First-principles data

[optB88-vdW//rev-vdW-DF2] elementary step CH3CH(CH3)O* + * → CH3C(CH3)O* + H* on C54-TiSi2(111) with Si termination (remark: not checked against measurements): energy change of the surface reaction, each species adsorbed on its own = 0.47 eV
[r2SCAN meta-GGA] hydrogen interstitial (H_i) in a-In-Ga-Zn-O with In:Ga:Zn = 1:3:2, charge -1, as a hydroxyl whose O is bonded to Ga at 2.05 Å, Zn at 2.09 Å, Zn at 2.30 Å, with the next O 2.22 Å from H (remark: a learned potential made the glass; this method's wavenumbers just missed their lab check): O-H stretching vibration wavenumber without anharmonic correction = 3637 cm^-1, R_O-H = 0.971 Å, q_Bader(H) = 0.57 e
[binary-encounter-Bethe (BEB) theory on Hartree-Fock orbitals with an ωB97M-V threshold] gaseous tBuNHNH2, name: tert-butylhydrazine: peak electron-impact total ionization cross section (TICS) = 15.5 Å²
[rev-vdW-DF2//r2SCAN+rVV10] initially unpassivated nickel (100) surface with nitrogen adsorbed to an areal density of 8.3 atoms/nm², 0.96 nm² cell (remark: its electronic state is in doubt; r2SCAN+rVV10 missed its lab check on level shifts): work function = 5.46 eV, work-function difference, modified minus unmodified surface = 0.27 eV
[LAK on r2SCAN geometries] a-InGaZnO4 obtained at a quenching rate of 270 K ps⁻¹, O atom (bonded to 1 In, 2 Ga and 1 Zn; 3.58 Å from the defect) at interstitial H (charge +1; as a hydroxyl; nearest metals Ga at 2.3 Å, Ga at 2.5 Å, In at 3.2 Å, Ga at 3.4 Å and In at 3.5 Å) (remark: such values missed their lab check; a learned potential made the glass; includes a lasting rearrangement of the glass): oxygen-17 quadrupolar coupling C_Q = -1.49 MHz
[r2SCAN meta-GGA] amorphous In-Ga-Zn oxide (In:Ga:Zn = 1:1:4), O atom (bonded to 2 In and 2 Zn at 2.04 to 2.18 Å), defect-free, quenched sample 1 (remark: such values missed their lab check; a learned potential made the glass; the sign means little, as η is near 1): oxygen-17 quadrupolar coupling C_Q = -2.66 MHz, asymmetry parameter η of the electric field gradient tensor = 0.99
[r2SCAN+rVV10] amorphous silicon nitride with 20 at.% incorporated H (SiN:H, simulated as Si44N62H26), reaction Si-N + H2O → Si-OH + H-N of one molecule with one Si-N bond, at one 1.8 Å bond picked as typical, with the attacked Si bonded to 4 N, and the leaving N to 3 Si at angles of 113° and 140° to the bond (remark: this method missed its lab check on reaction energies; the glass is a bond-switching model; the attacked bond doesn't fully break; includes a lasting rearrangement of the glass): ΔG of reaction at 25 °C, 1 bar per gas = 1.86 eV, ΔG of reaction at 400 °C, 1 bar per gas = 2.50 eV, ΔG of reaction at 900 °C, 1 bar per gas = 3.33 eV
[ωB97M-V with measured sublimation enthalpies and rev-vdW-DF2's formation energy of the solid] reaction 2 CoCp2(g) + 5/2 [Al(N(CH3)2)3]2(g) + 5/2 H2(g) → Co2Al5(s) + 15 CH3NCH2(g) + 10 C2H4(g) (remark: this method missed its lab check): ΔH_rxn(298 K) = 21.58 eV
[r2SCAN meta-GGA] m-HfO2, complex of a C-on-O substitution and a H interstitial defect (C_O–H_i), on the O site with 3 Hf neighbours at a mean 2.08 Å, net spin 1 μB at charge +2 and 0 μB at charge +1 (remark: it has rearranged away from the named sites; one charge is never the lowest (negative U); such values missed their lab check): E(q = +2, Req of q = +1) − E(q = +2, Req of q = +2) = 1.09 eV, mean number of phonons emitted (Huang–Rhys factor) on relaxing in charge state +2 from the charge +1 geometry = 26, energy of the effective phonon mode at charge +2, 1D configuration coordinate for the +2/+1 transition = 36 meV, E(q = +1, Req of q = +2) − E(q = +1, Req of q = +1) = 1.06 eV, mean number of phonons emitted (Huang–Rhys factor) on relaxing in charge state +1 from the charge +2 geometry = 26, energy of the effective phonon mode at charge +1, 1D configuration coordinate for the +2/+1 transition = 34 meV
[DD-PBE0 on HSE06 geometries] monoclinic ZrO2 (space group P21/c), La on Zr's site, charge +2, spin 3/2, about C1 symmetry, nucleus: O with 3 Zr at 2.14 to 2.20 Å, 1 La at 2.38 Å and 1 O at 2.39 Å, 2.39 Å from the atom with the most spin (remark: a lower, rearranged state exists; the sign means little, as η is near 1): nuclear quadrupole coupling constant of ¹⁷O = -0.43 MHz
[PBE0-D3(BJ)//ωB97X-D3(BJ)] dissociative electron attachment to gas-phase NBr3 yielding Br⁻ and NBr2 (remark: not checked against measurements): thermochemical reaction threshold ΔE(0 K) = -2.18 eV
[r2SCAN+rVV10 with HSE06 band edges] 2H-WS2 (space group P63/mmc), Y-on-W substitution (Y_W) (remark: a charge may not be stable; this method missed its lab check): lowest stable defect charge state = -3 e
[DD-PBE0 on r2SCAN+rVV10 geometries] TiO2 (anatase, 16 f.u. cell, 1 Te in place of Ti), stress-free, space group C2 (remark: not checked against measurements; functionals give different space groups): computed Eg = 1.64 eV
[transition-state theory on r2SCAN+rVV10] bare Ru(0001), reaction HfCp(OMe)3 → C8H13HfO3* + H* (by C-H scission; HfCp(OMe)3 = (cyclopentadienyl)trimethoxohafnium) at a full inhibitor layer of butanethiol (bound by BuSH → C4H9S* + ½ H2; 5.7 per nm²), 1.57 nm² cell, gas at 10 Pa (remark: not checked against measurements; from a constrained structure, not a true saddle; the inhibitors move aside, over an unknown barrier; with estimated vibrations): Arrhenius activation energy of the surface reaction starting from the adsorbed state at 250 °C = 3.87 eV, log10 of the prefactor of the reaction from the adsorbed state in s⁻¹ at 250 °C = 8.4, decadic logarithm of the rate coefficient in s⁻¹ for reaction out of the adsorbed state at 250 °C = -28.9, base-10 logarithm of the reactive sticking coefficient, 250 °C = -43.0
[transition-state theory on optB88-vdW//r2SCAN+rVV10] amorphous SiO2 with 4.1 OH per 100 Å² of surface, dicarbonyl(cyclopentadienyl)(ethyl)ruthenium adsorbed, 1.45 nm² cell, gas at 10 Pa (remark: not checked against measurements; one patch of a glass that a learned potential made; the slab has a lower form): log₁₀ of the equilibrium fractional surface coverage of the undissociated molecule at 250 °C, reactions excluded = -3.5
[r2SCAN+rVV10] Sb substituting for Te in free-standing monolayer 2H-MoTe2 (remark: not checked against measurements): formation energy of the neutral defect relative to solid Sb and solid Te = 1.33 eV